DFT results

Compound & Case & Theory & Remark & Result \\
\hline
aqueous Si–Ge oxidation reaction between H2O2 and the SiH(GeH3)(SiH3)–GeH3 molecular cluster model of SiGe & 1 M etchant, +3 explicit H2O, multi-step oxidation & ωB97M-V/SMD//B3LYP-D4 & this method missed its lab check; in ωB97M-V/SMD it lies below a neighboring minimum, so is no barrier from that side & Gibbs free energy of the first transition state (Si-O bond formation and 2 H transfers) relative to the separated reactants at 25 °C 106.2 kJ/mol \\
the aqueous cleavage of the Si-Si bond of Si(OH)3-SiH3 (a cluster model of silicon) by water (helped by HF) & 3 further explicit waters, etchant at 1 mol/L, associative path & LC-ωPBE-D3(BJ)/SMD//B3LYP-D4 & this method missed its lab check; in ωB97M-V/SMD it lies below a neighboring minimum, so is no barrier from that side & G_rel of the 1st TS (forming Si–O bond, 25 °C, zero at separated reactants) 73.6 kJ/mol \\
aqueous wet-etch step in which water, with help from H3PO4, breaks the Si-O bond of the low-k OSG model Si(CH3)2(OH)-OSi(OH)3 & plus 3 explicit H2O, etchant conc. 1 M, proceeding associatively & PBE0-D3(BJ)/SMD//B3LYP-D4 & this method missed its lab check; in ωB97M-V/SMD it lies below a neighboring minimum, so is no barrier from that side & Gibbs free energy of the first transition state (Si-O bond formation and H transfer) relative to the separated reactants at 25 °C 94.8 kJ/mol; Gibbs free energy of TS2 (Si–O bond cleavage with H transfer) relative to the separated reactants at 25 °C 103.4 kJ/mol \\
H3PO4-assisted hydrolysis of the Ge–Ge bond in the germanium cluster model Ge(GeH3)(OH)2-GeH3 in aqueous solution & 3 more waters included explicitly, 1 mol dm⁻³ etchant, proceeds directly with no adduct & ωB97M-V/SMD//B3LYP-D4 & this method missed its lab check; in ωB97M-V/SMD it lies below a neighboring minimum, so is no barrier from that side & ΔG(TS1) vs. separated reactants (Ge-O forms, Ge-Ge breaks, H transfer, 25 °C) 136.0 kJ/mol \\
aqueous-phase oxidation of Si(GeH3)2F-GeH3 (a cluster representing SiGe) at the Si-Ge bond by the HO2⁻ ion & 1 M etchant, +3 explicit H2O, multi-step oxidation & ωB97M-V/C-PCM//B3LYP-D4 & this method missed its lab check; no saddle was found, so a constrained structure stands in for it & G_rel of the 1st TS (forming Si–O bond, 25 °C, zero at separated reactants) 26.6 kJ/mol \\
hydrolysis of the Si–Ge bond in the SiGe cluster model SiH(GeH3)2-GeH3 by H2O in aqueous solution & microsolvated by 3 additional waters, in pure water, associative channel & PBE0-D3(BJ)/SMD//B3LYP-D4 & this method missed its lab check; in ωB97M-V/SMD it lies below a neighboring minimum, so is no barrier from that side & Gibbs free energy of the first transition state (Si-O bond formation and 2 H transfers) relative to the separated reactants at 25 °C 111.3 kJ/mol; ΔG of TS2 vs. separated reactants (Si–Ge cleavage, 25 °C) 120.0 kJ/mol \\
F⁻ attack on SiH2(OSiH3)–OSiH3 (molecular model of hydrogen silsesquioxane) in water with cleavage of the Si–O bond & plus 3 explicit H2O, etchant conc. 1 M, proceeding associatively & DLPNO-CCSD(T)/CBS//B3LYP-D4 plus ωB97M-V/SMD solvation & this method missed its lab check; no saddle was found, so a constrained structure stands in for it & G_rel of the 1st TS (forming Si–F bond, 25 °C, zero at separated reactants) 124.0 kJ/mol; ΔG of TS2 vs. separated reactants (Si–O cleavage, 25 °C) 71.2 kJ/mol \\
aqueous cleavage of the Si-O bond of SiH-O at a corner of the cage Si4O6, whose other corners bear H (a cluster model of hydrogen silsesquioxane) by HF2⁻ & plus 3 explicit H2O, etchant conc. 1 M, proceeding associatively & r2SCAN-D4/SMD//B3LYP-D4 & this method missed its lab check; no saddle was found, so a constrained structure stands in for it & G_rel of the 1st TS (forming Si–F bond, 25 °C, zero at separated reactants) 29.8 kJ/mol \\
reaction of the SiGe model cluster GeH2(SiH3)-SiH3 with OH⁻ and N(CH3)4⁺ in water that breaks the Ge–Si bond & with 3 extra waters treated explicitly, 1 mol L⁻¹ preassembled etchant, direct pathway involving no adduct & r2SCAN-D4/SMD//B3LYP-D4 & this method missed its lab check; no saddle was found, so a constrained structure stands in for it & free energy of TS1 with respect to the isolated reactants at 25 °C (Ge–O bond forming, Ge–Si bond breaking, hydrogen transfer) 117.7 kJ/mol \\
aqueous oxidation of the Si-Si bond of Si(OSiH3)3-SiH3 (a cluster model of silicon under its native oxide) by peracetic acid & 1 M etchant, +3 explicit H2O, multi-step oxidation & LC-ωPBE-D3(BJ)/SMD//B3LYP-D4 & this method missed its lab check; in ωB97M-V/SMD it lies below a neighboring minimum, so is no barrier from that side & Gibbs free energy of the first transition state (Si-O bond formation and H transfer) relative to the separated reactants at 25 °C 71.5 kJ/mol \\
cleavage of the Ge–Si bond by aqueous F⁻ in the GeHF2-SiH3 cluster model of SiGe & plus 3 explicit H2O, etchant conc. 1 M, proceeding associatively & DLPNO-CCSD(T)/CBS//B3LYP-D4 plus ωB97M-V/SMD solvation & this method missed its lab check; no saddle was found, so a constrained structure stands in for it; in ωB97M-V/SMD it lies below a neighboring minimum, so is no barrier from that side & G_rel of the 1st TS (forming Ge–F bond, 25 °C, zero at separated reactants) 35.5 kJ/mol \\
oxidation by aqueous HO2⁻ of the Ge–Ge bond in germanium modeled as a GeF3–GeH3 cluster & 1 M etchant, +3 explicit H2O, multi-step oxidation & PBE0-D3(BJ)/SMD//B3LYP-D4 & this method missed its lab check; no saddle was found, so a constrained structure stands in for it; in ωB97M-V/SMD it lies below a neighboring minimum, so is no barrier from that side & G_rel of the 1st TS (forming Ge–O bond, 25 °C, zero at separated reactants) 22.1 kJ/mol \\